DFT results

initially bare Cu(111), then modified (added F: 9.1 per nm²), recoil ejection of CuF from the surface, kick along the outward normal to the group CuF as a whole with ligands that it shared with its neighbours, which has 9 Cu-Cu, 1 Cu-F and 2 F-Cu bonds to the surface and whose Cu lies 1.33 Å below the highest atom, 0.66 nm² cell at 0 K by r²SCAN -> mean length of its Cu-Cu bonds to the surface (before the kick) 2.55 Å, pre-recoil Cu–F bond distance between the kicked species and the surface 2.12 angstrom, mean length of its F-Cu bonds to the surface (before the kick) 2.00 Å, Cu-F bond length within the group (before the kick) 2.12 Å, pre-recoil total Bader charge of the fragment -0.30 e, Bader effective charge of the struck copper atom before momentum transfer 0.37 e